Calculated properties

When a complex of Ga on the Al site and S on the N site in AlN (charge 0, spin 1/2, about Cs symmetry, nucleus: Al with 4 N at 1.87 to 1.90 Å, 4.93 Å from the atom with the most spin, mean of 2 alike) is calculated with PBEsol on HSE06 geometries (remark: the isotropic part lacks core polarization), the a_iso(²⁷Al) is 37.0 MHz and the axial part b of the aluminum-27 hyperfine interaction (A∥ = A_iso + 2b) is 0.97 MHz.